crystal, space group, system, theory, CBM depth below vacuum [eV], measured
VNb6Tl2Cl18 (10-11), "R-3, No. 148", "top layer Cl, then V, from the bulk band edges", HSE06, 4.03, -
6H hexagonal perovskite MoCr2Ba3O9 (11-20), -, "top layer 2 O, then O, from the bulk band edges", HSE06, 3.60, -
MoCuO4-III (001), -, "top layer O, then O and Mo, from the bulk band edges", HSE06, 6.31, -
wurtzite ZnTe (10-10), "P6_3mc, No. 186", "top layer ZnTe, then ZnTe, from the bulk band edges", r2SCAN+rVV10, 3.47, ZnTe (F-43m): electron affinity 3.5 eV (300 K)
YOF, Pnma, "(100) surface, ending in F over Y, from the bulk band edges", r2SCAN, 1.64, -
CdCu2GeTeSe3 (20-1), "Cm, No. 8", "top layer CdSe2, then Ge, from the bulk band edges", r2SCAN+rVV10, 5.15, -
LaTaON2, Fmmm, "(010) surface, ending in La2N2 over O, from the bulk band edges", HSE06, 1.33, -
RhLaF6 (01-12), "R-3, No. 148", "top layer F, then 2 F, from the bulk band edges", r2SCAN, 3.85, -